Computed values

Calculations on BiCrF5 (C2/c) with r²SCAN+U yield a spacing between the uppermost valence band and the next one of like spin of 0.00 eV.
With r²SCAN+U+rVV10, we obtain for W2OF8 (P1, no. 1) a spacing between the uppermost valence band and the next one of like spin of 0.05 eV.
Calculations on Mg2MnN2 (C2/m, no. 12) with r²SCAN yield a spacing between the uppermost valence band and the next one of like spin of 0.84 eV.
Calculations on RbEuW2O8 (C2/c, no. 15) with r²SCAN yield a spacing between the uppermost valence band and the next one of like spin of 0.00 eV.
With r²SCAN, we obtain for BaPdIrO6 (P312, no. 149) a spacing between the uppermost valence band and the next one of like spin of 0.13 eV.
Calculations on NaMnF3 (Pnma, no. 62) with r²SCAN+U yield a spacing between the uppermost valence band and the next one of like spin of 0.00 eV.
With r²SCAN, we obtain for SrRh(PO4)2 (C2/m, no. 12) a spacing between the uppermost valence band and the next one of like spin of 0.17 eV.
Calculations on NaCm(SO4)2 (P-1, no. 2) with r²SCAN yield a spacing between the uppermost valence band and the next one of like spin of 0.02 eV.